Simulation summary

formula & space group & theory & result \\
\hline
Sn$_{3}$Pt$_{5}$Ba & #63 & DFT (r2SCAN) & energy width ΔE of the hyperbolic window 0.00 eV; average imaginary part of the interband relative permittivity (800–2500 nm) 39 \\
SnFe$_{2}$CsBr$_{8}$ & #1 & r²SCAN+U+rVV10 shifted to the HSE06 gap & RI (long-wavelength limit) 2.04; optical permittivity ε$_{opt}$ 4.18; refractive index n (λ = 589 nm) 2.24; long-wavelength birefringence 0.011; Δn(589 nm) 0.226; absorption threshold for vertical transitions at α = 1 μm⁻¹ 1.93 eV \\